beta-Ga2O3 [C2/m], Fe on Ga's site next to Ge on Ga's site, charge +1, spin 5/2, on the Ga site with 4 O at a mean 1.84 Å and the Ga site with 6 O at a mean 2.00 Å, about C1 symmetry, nucleus: Fe with 6 O at 1.93 to 2.22 Å, part of the defect and with the most spin by HSE (remark: transition-metal guests' couplings missed their lab check; the orbital term is left out, and may be large) => ⁵⁷Fe hyperfine coupling constant A1 (principal values A1, A2, A3 in order of increasing magnitude) -20.4 MHz, principal component of the ⁵⁷Fe hyperfine tensor (second largest in magnitude) -20.7 MHz, largest-magnitude principal value of the ⁵⁷Fe hyperfine tensor -20.8 MHz, core contribution to A_iso(⁵⁷Fe) -30.0 MHz